Calculated properties

Task: estimate the r2SCAN result for the (201) surface of V6ReGa (space group Pm-3).
Answer: work function Φ 4.39 eV